{"formula": "tetragonal ZrY2As3", "sg": "I4/mmm, #139", "xc": "N12", "cell volume per atom [A^3/atom]": 21.6}